compound & symmetry & system & theory & remark & result \\
\hline
substitutional nitrogen (N_O) with additional hydrogen near the a-Al$_2$O$_3$/a-In$_3$GaZn$_2$O$_8$ heterointerface & - & within non-crystalline In$_3$GaZn$_2$O$_8$, 2.4 Å from interface no. 1 & HSE & one site in one model; the passivant doesn't stay bonded at the defect; its depth differs with its charge & total spin magnetisation in charge state +6 0.00 μB \\
boron nitride & F$\bar{4}$3m & Cr in an interstitial position, electrically neutral & PBEsol (partly with r2SCAN force constants) + T-matrix & not checked against measurements; from a small supercell, whose images affect the defect strongly; rough, as a distortion around the defect is nearly unstable & lowest phonon resonance frequency (sharp or broad resonance) in the scattering phase shifts 3.3 THz \\
vacant Ga site near the interface of pseudomorphic Al$_{0.5}$Ga$_{0.5}$N on GaN(0001) & - & 6.2 Å into GaN from interface 1, Ga-polarity (0001) face of GaN touching Al$_{0.5}$Ga$_{0.5}$N, 4 bonds to N & TASK & one site in one model; the defect moves or rebonds away from this site; the same calculation in HSE06 missed its lab check & Fermi level position above the GaN VBM where the stable charge state changes between +3 and 0 0.07 eV \\
AlP (F-43m) with Ge on 3.12% of the Al sites (7.6×10²⁰ cm⁻³) & - & periodic array of neutral dopants, at the undoped r2SCAN lattice, no spin-orbit coupling & LAK on r2SCAN geometries & not checked against measurements; one dopant per cell can't show mixed charge states; dopant states pin the Fermi level, so the carrier count is an estimate & free-electron density normalized to the dopant density (n/N$_{dop}$) 0.24 \\
aqueous-phase [Ag(C$_2$H$_8$N$_2$)$_2$]+ & - & roughly tetrahedral, singlet, ligand bound by 4 amine N; ligand, in any protonation state: ethylenediamine & B3LYP-D4/C-PCM with 12 explicit outer waters & - & avg. d(Ag–N_amine) 2.387 angstrom; count of donated hydrogen bonds to outer-sphere water 1; H-bond count with outer waters (solute as acceptor) 0.00 \\
the reaction Rh(hfac)(CO)2* → Rh(CF3C(O)CC(CF3)O)(CO)2* + H* on Rh(111) precovered with 5.7 CO per nm² & - & 1.57 nm² cell, hfac: hexafluoroacetylacetonate & harmonic transition-state theory on RPBE//rev-vdW-DF2 & the barrier may be too high, as the path starts above the reactants' lowest state; may be too fast, as any rise to the separated fragments isn't counted; the reactant is unbound in this method, so this means little & log10 of the forward rate constant in s⁻¹ at 200 °C 3.6; log10 of the forward rate constant in s⁻¹ at 300 °C 5.4; log10 of the forward rate constant in s⁻¹ at 400 °C 6.6 \\
NH2 adsorbed on Ru(0001) precovered with 13.8 O per nm² & - & 1.02 nm² cell & rev-vdW-DF2 & this method missed its lab check on clean surfaces; the layer rearranges into a higher form than its reference, and a lower one may exist & E$_{form}$ using NH$_3$ gas and H$_2$ gas as references 0.39 eV; change in adsorbate binding energy from the clean surface (positive = weakened, negative = strengthened) 1.14 eV \\
gas-phase dissociative ionization e⁻ + NbF5(NMe3) → NbF4(NMe3)⁺ + F + 2 e⁻ & - & - & r2SCAN-D4//ωB97X-D3(BJ) & not checked against measurements & thermochemical onset at 0 K 12.21 eV \\
a-Ga-Zn-O (cation ratio Ga:Zn = 2:1) & - & Zn atom (bonded to 5 O; to 4 O without the defect; 3.64 Å from the defect) at an O vacancy (charge 0; the missing O was bonded to 2 Ga and 1 Zn; nearest metals Zn at 1.3 Å, Ga at 1.6 Å, Ga at 2.8 Å, Ga at 3.2 Å and Ga at 3.5 Å) & r²SCAN & not checked against measurements; a learned potential made the glass; includes a lasting rearrangement of the glass; with the core hole its sign may differ & initial-state ΔBE(Zn 1s) vs. the Zn mean in the defect-free film -0.22 eV; initial-state Zn 1s core-level shift (CLS) from the same atom's binding energy in the pristine structure 0.37 eV \\
bare Au(111) & - & etch step CH3Cl(g) → CH3 (on 1 Au) + Cl (on 3 Au) (CH3Cl breaking its C-Cl bond), 1.16 nm² cell & rev-vdW-DF2//r2SCAN+rVV10 & not checked against measurements & reactant adsorption energy before reaction (negative means binding) -0.30 eV; ΔE from the separated reactants to the product -0.13 eV \\
alpha-aluminum oxide & - & Al-site Ru, charge 0, spin 1/2, about C3 symmetry, nucleus: Al with 6 O at 1.84 to 2.02 Å, 2.67 Å from the atom with the most spin & HSE & - & quadrupole coupling constant C$_Q$(²⁷Al) 4.12 MHz; quadrupolar asymmetry parameter η$_Q$ 0.00; spin-up minus spin-down electron count in the atom's Voronoi cell 0.002 electrons; net p-electron spin within the atom's projector augmented-wave sphere -0.001 electrons \\
gaseous Ga(NHMe) & - & name: (methylamido)gallium & binary-encounter-Bethe (BEB) theory on Hartree-Fock orbitals with an ωB97M-V threshold & not checked against measurements & Maxwellian electron-impact ionization rate coefficient at T$_e$ = 2 eV 6.3e-16 m³/s; Maxwellian electron-impact ionization rate coefficient at T$_e$ = 3 eV 3.6e-15 m³/s; Maxwellian electron-impact ionization rate coefficient at T$_e$ = 5 eV 1.8e-14 m³/s \\